Calculations on a surface S atom (bonded to 3 Zn; accepting an H bond from O; 2.0 Å below the adsorbate-free surface's top heavy atom) beside reacted atomic O (turned into OH (with H from the slab, on S)) on cubic (zinc-blende) ZnS(110) with a 1:1 H2S:top-layer Zn ratio, one third of the H2S split to SH + H (at a coverage of 0.82/nm²) with HSE06 ΔSCF on r²SCAN+rVV10 geometries (remark: its lab check passed, but had no case like this; the surface is metastable, as it has a lower form; other products may be lower) yield a BE(S 2p3/2) relative to E_vac of the surface prior to adsorption (single-line experimental calibration) of 166.05 eV and a S 2p3/2 binding energy shift relative to the substrate peak of -0.31 eV.